{"compound": "rhombohedral Ag3SnTe3", "space_group": "R-3", "method": "r2SCAN+rVV10", "G-modulus [GPa]": 16, "modulus of elasticity in tension [GPa]": 43}
{"compound": "Zr5Sb3O", "space_group": "P63/mcm", "method": "DFT (r2SCAN)", "G-modulus [GPa]": 56, "modulus of elasticity in tension [GPa]": 147}
{"compound": "tetragonal CuHg2GaSe4", "space_group": "I-4", "method": "r2SCAN+rVV10", "G-modulus [GPa]": 20, "modulus of elasticity in tension [GPa]": 54}
{"compound": "CdInSbTe", "space_group": "Pmn21", "method": "DFT (r2SCAN)", "G-modulus [GPa]": 18, "modulus of elasticity in tension [GPa]": 47}
{"compound": "orthorhombic BaCu(AsO4)F", "space_group": "P2_12_12_1", "method": "r2SCAN+U", "G-modulus [GPa]": 33, "modulus of elasticity in tension [GPa]": 87}
{"compound": "tetragonal ScZrTi2As2", "space_group": "I4mm", "method": "DFT (r2SCAN)", "G-modulus [GPa]": 79, "modulus of elasticity in tension [GPa]": 197}
{"compound": "tetragonal Ti4NbN4", "space_group": "I4/m", "method": "DFT (PBEsol)", "G-modulus [GPa]": 153, "modulus of elasticity in tension [GPa]": 385}
{"compound": "AgAl5S8", "space_group": "F-43m", "method": "r2SCAN+rVV10", "G-modulus [GPa]": 37, "modulus of elasticity in tension [GPa]": 98}
{"compound": "orthorhombic PrGeH", "space_group": "Cmcm", "method": "DFT (r2SCAN)", "G-modulus [GPa]": 47, "modulus of elasticity in tension [GPa]": 117}
{"compound": "trigonal Li2TiN2", "space_group": "P-3m1", "method": "DFT (r2SCAN)", "G-modulus [GPa]": 127, "modulus of elasticity in tension [GPa]": 291}
{"compound": "orthorhombic V12Ge3Sb", "space_group": "Pmmm", "method": "DFT (PBEsol)", "G-modulus [GPa]": 66, "modulus of elasticity in tension [GPa]": 178}
{"compound": "rhombohedral Mg2BiN", "space_group": "R-3m", "method": "DFT (r2SCAN)", "G-modulus [GPa]": 38, "modulus of elasticity in tension [GPa]": 98}
{"compound": "monoclinic Ca2Si5N8", "space_group": "Cc", "method": "DFT (r2SCAN)", "G-modulus [GPa]": 97, "modulus of elasticity in tension [GPa]": 246}
{"compound": "tetragonal CaMg8Cu4", "space_group": "I4/mmm", "method": "DFT (r2SCAN)", "G-modulus [GPa]": 26, "modulus of elasticity in tension [GPa]": 68}
{"compound": "cubic ScRh3", "space_group": "Pm-3m", "method": "DFT (r2SCAN)", "G-modulus [GPa]": 92, "modulus of elasticity in tension [GPa]": 240}
{"compound": "orthorhombic Y2CrSbO7", "space_group": "Imma", "method": "DFT (r2SCAN)", "G-modulus [GPa]": 112, "modulus of elasticity in tension [GPa]": 281}
{"compound": "monoclinic Cu2SiS3", "method": "r2SCAN+rVV10", "G-modulus [GPa]": 39, "modulus of elasticity in tension [GPa]": 103}
{"compound": "ScCu3Al2", "space_group": "P63/mmc", "method": "DFT (r2SCAN)", "G-modulus [GPa]": 68, "modulus of elasticity in tension [GPa]": 172}
{"compound": "tetragonal BaAl3Si", "space_group": "I4mm", "method": "r2SCAN+rVV10", "G-modulus [GPa]": 40, "modulus of elasticity in tension [GPa]": 98}
{"compound": "tetragonal Mg6Ag5Tl", "space_group": "P4/mmm", "method": "DFT (r2SCAN)", "G-modulus [GPa]": 22, "modulus of elasticity in tension [GPa]": 58}
{"compound": "Cd3BeS4", "space_group": "Pmn21", "method": "r2SCAN+rVV10", "G-modulus [GPa]": 23, "modulus of elasticity in tension [GPa]": 63}
{"compound": "Cu3Ga3SiSe8", "space_group": "P-4", "method": "DFT (r2SCAN)", "G-modulus [GPa]": 30, "modulus of elasticity in tension [GPa]": 78}
{"compound": "C15 HfNi2", "method": "DFT (r2SCAN)", "G-modulus [GPa]": 95, "modulus of elasticity in tension [GPa]": 245}
{"compound": "Ca2PbGe2", "space_group": "P4/mbm", "method": "DFT (r2SCAN)", "G-modulus [GPa]": 25, "modulus of elasticity in tension [GPa]": 64}
{"compound": "Be2GeSiN4", "space_group": "I-4", "method": "DFT (r2SCAN)", "G-modulus [GPa]": 170, "modulus of elasticity in tension [GPa]": 407}
{"compound": "Ca2BN", "space_group": "P21/c", "method": "DFT (r2SCAN)", "G-modulus [GPa]": 19, "modulus of elasticity in tension [GPa]": 51}
{"compound": "Na2Ni3O6", "space_group": "C2/m", "method": "r2SCAN+U", "G-modulus [GPa]": 65, "modulus of elasticity in tension [GPa]": 165}
{"compound": "A15 W3Si", "method": "DFT (r2SCAN)", "G-modulus [GPa]": 154, "modulus of elasticity in tension [GPa]": 394}
{"compound": "trigonal Sr3Cu4As4", "space_group": "P-3m1", "method": "DFT (r2SCAN)", "G-modulus [GPa]": 32, "modulus of elasticity in tension [GPa]": 83}
{"compound": "Ca6MoO8", "space_group": "Fm-3m", "method": "DFT (r2SCAN)", "G-modulus [GPa]": 72, "modulus of elasticity in tension [GPa]": 178}
{"compound": "tetragonal Mg2Cd2Te3Se", "space_group": "P-4m2", "method": "r2SCAN+rVV10", "G-modulus [GPa]": 14, "modulus of elasticity in tension [GPa]": 38}
{"compound": "MgCu4Sn-type YMgNi4", "method": "DFT (PBEsol)", "G-modulus [GPa]": 66, "modulus of elasticity in tension [GPa]": 170}